(100) surface of silicon, initially bare with p(2×2) buckled dimers, after addition of 10.2 chlorine atoms per square nanometer, one impact of a neutral 25 eV Ar atom, incident along the normal, aimed at a point 0.1 Å from the highest atom, which is Cl, on a line that passes 0.10 Å from Cl 1.0 Å above the top and 1.68 Å from Si at the top, slab at 0 K, at the moment of the greatest force on the projectile by RPBE on r²SCAN geometries (remark: not checked against measurements; one trajectory, not a mean) → potential energy (relative to the slab at rest and the projectile far away) 12.65 eV
pristine monoclinic HfO2(-111), one impact of a neutral 5 eV O atom, incident along the normal, aimed at a point 0.1 Å from the highest Hf atom, on a line that passes 1.69 Å from O at the top and 0.10 Å from Hf 0.9 Å below the top, slab at 0 K, at the moment of the greatest force on the projectile by PBEsol on r²SCAN geometries (remark: not checked against measurements; one trajectory, not a mean) → potential energy (relative to the slab at rest and the projectile far away) 3.09 eV
(100)-oriented Si0.5Ge0.5 (2×1 surface reconstruction, termination of 1 Cl/dimer atom), one impact of a neutral 25 eV Ar atom, incident along the normal, aimed at a point 0.1 Å from the highest atom, which is Cl, on a line that passes 0.10 Å from Cl 2.0 Å above the top and 0.75 Å from Ge at the top, slab at 0 K, at the moment of the greatest force on the projectile by PBEsol on r²SCAN geometries (remark: not checked against measurements; one trajectory, not a mean) → potential energy (relative to the slab at rest and the projectile far away) 13.26 eV
graphite (0001), one impact of a neutral 48 eV Ar atom, incident along the normal, on a line that passes 0.70 Å from C at the top and 0.72 Å from C at the top, slab at 0 K, at the moment of the greatest force on the projectile by r²SCAN+rVV10 on r²SCAN geometries (remark: not checked against measurements; one trajectory, not a mean) → potential energy (relative to the slab at rest and the projectile far away) 20.90 eV